HSE06 gives Cd replacing Sb (Cd_{Sb}) in a sheet of ScSbSe₃ (sublattice concentration 1/4) (remark: doubtful) an electron work function of 6.37 eV.
r2SCAN+SOC gives the rhombohedral CaMgAu₂ (101̄0) surface [R3̄m] (slab thickness = 9.4 Å) an electron work function of 3.29 eV.
WC predicts that the (110) surface of L10 CoNi [P4/mmm] (5.1 Å film) has an electron work function of 4.67 eV.
PBEsol gives the orthorhombic Ti₃TaMo₈ (001) surface [Immm] (slab thickness = 14.3 Å) an electron work function of 4.27 eV.
HSEsol predicts that a (100) surface slab of YbRu₂Si₂ (thickness of about 8 Å, with substitution of the outermost Ru by Au) has an electron work function of 4.30 eV.
PBEsol predicts that the tetragonal AuCuIn₄ (101) surface [P4/mmm] (slab thickness = 11.1 Å) has an electron work function of 4.13 eV.
HISS predicts that a (101̄0) surface slab of Ni₆Zn₂Ge (~12 Å thick, indexed on the ordered crystal's axes) has an electron work function of 4.59 eV.
PBEsol gives the tetragonal Ba₄Sr₄Ca₅ (101) surface [I4/m] (slab thickness = 11.0 Å) an electron work function of 2.56 eV.